DFT results

Ag4Al3 (space group P1), neutral B interstitial, 28-atom cell / DFT-HSE06 / DOS near EF (about ±0.4 eV) 0.242 states/eV per atom
Pd2In (space group C2/m, No. 12), neutral boron interstitial (B_i), 36-atom cell / DFT-HSE06 / DOS near EF (about ±0.4 eV) 0.265 states/eV per atom